Computed values

crystal, space group, functional, remark, "E_mix (ref. HgZn4Se3Te2 and HgZn4S3Te2, both R3m) [meV atom⁻¹]"
rhombohedral HgZn4Se2STe2, "R3m, rhombohedral", Stillinger-Weber (force field), doubtful: the cell and its end members may not have kept one structure, 5.461